Lutetium replacing yttrium (Lu<sub>Y</sub>) in strontium yttrium oxide (SrY<sub>2</sub>O<sub>4</sub>) [Fd-3m, no. 227] (1 in 8) was studied in DFT (r2SCAN), where its lattice constant a equals 9.758 Å, its mean distance from the doped site to its 6 nearest neighbours equals 2.252 Å and its change in volume per atom equals -0.653 %.

Within DFT (r2SCAN), silver replacing nickel (Ag<sub>Ni</sub>) (9-fold site) in Mg<sub>3</sub>TiNi<sub>4</sub> [P4/mmm, no. 123] (1 in 16) is found to have a lattice constant a of 3.004 Å, a lattice constant c of 12.44 Å, a mean distance from the doped site to its 9 nearest neighbours of 2.745 Å and a change in volume per atom of 1.878 %.